DFT results

Compound; Space group; System; Theory; Remark; Result
(2×1)-reconstructed Si(100) surface with each dimer atom capped by a single Cl; -; "etch step (*O)2(*SiCl)SiCl + Cl2(g) → (*O)2SiCl2 + *SiCl2 (Cl2 breaking the Si-Si dimer bond; O inserted in two of its back bonds), periodic slab with a lateral area of 1.18 nm²"; r2SCAN+rVV10; its k-points omit Γ, so the gap may be too wide; "slab valence band maximum (VBM) including surface states, relative to vacuum, before reaction -6.20 eV; E_LUMO (slab, before reaction, vs. vacuum) -4.61 eV"
Ta(cyclo[CCHCHCHCH]) adsorbed on Si-terminated TaSi2(10-12) precovered with 11.8 Si per nm²; -; simulation cell of 1.53 nm² in the surface plane; optB88-vdW//rev-vdW-DF2; the same calculation in rev-vdW-DF2 missed its lab check on clean surfaces; "formation energy (reference species: Ta(s), CH4(g), H2(g)) 3.99 eV; E_ads − E_ads(clean surface), positive if weaker -0.24 eV"
Si3N4/Al0.25Ga0.75N stack with interfaces on the polar Al0.25Ga0.75N faces; -; "Ga atom (bonded to 3 N at 1.88 to 1.89 Å; 2.3 Å from the defect's centre; 1.1 Å into the Al0.25Ga0.75N from the interface at the metal face (0001) of Al0.25Ga0.75N) at an N vacancy (charge +3; 1.2 Å into the amorphous Si3N4 from the interface at the metal face (0001) of Al0.25Ga0.75N) in a stack"; PBEsol ΔSCF on HSE06 geometries; "atoms' shifts narrowly missed their lab check; one small model of the interface"; "Ga 2p core-level shift relative to the mean binding energy inside defect-free Al0.25Ga0.75N 1.60 eV; gallium 2p chemical shift excluding final-state screening, referred to the average photoemission line inside the Al0.25Ga0.75N without the defect 1.71 eV; total Ga 2p BE shift minus its initial-state part (ref. mean line inside defect-free Al0.25Ga0.75N) -0.11 eV"
atomic N adsorbed on Mo(110) precovered with 2.9 (CH3)3CN per nm²; -; 1.75 nm² cell; rev-vdW-DF2; this method missed its lab check on clean surfaces; formation energy (reference species: NH3(g), H2(g)) -1.03 eV
beta-Ga2O3; C2/m; Ca on Ga's site next to a vacancy of Ga, on the Ga site with 4 O neighbours at a mean 1.84 Å and the Ga site with 6 O neighbours at a mean 2.00 Å, net spin 1 μB at charge -1 and 0 μB at charge -2; HISS; "one charge is never the lowest (negative U); this method missed its lab check"; "(-/2-) CTL above the VBM 3.15 eV; (-/2-) CTL below the CBM 2.24 eV"
HfF4 in amorphous form; -; ligand transfer F* + Sn(acac)2 → acac* + SnF(acac), which hands acac to a top Hf atom (originally bonded to 6 F), lateral cell area of 1.39 nm²; rev-vdW-DF2//r2SCAN+rVV10; "not checked against measurements; one site of one small amorphous model"; reaction energy from the separated reactants to the separated products -1.05 eV
4H-carborundum; -; vanadium at the Si position neighboring a vacant C site, C(h) and Si(h) sites, M = 1 μB (q = 0) and 0 μB (q = -1); DD-r2SCAN + one-dimensional multiphonon theory with HSE06 coupling; "the spin is unsure; a lower electronic state was found; the carrier changes its orbital on the way; from an extrapolated curve; other routes probably dominate; such values missed their lab check badly, and real capture can be far faster"; hole-capture cross section of the -1 charge state at 300 K, direct multiphonon process 1.1e-19 cm²
baddeleyite (zirconium oxide); -; Ni at the Zr position (Ni(Zr)), charge state -2, total spin 1, approximate point group C1; r2SCAN on HSE06 geometries; -; "net spin magnetization summed over all Ni sites 1.70 electrons; net spin magnetization summed over all O sites 0.27 electrons; net spin magnetization summed over all Zr sites 0.02 electrons"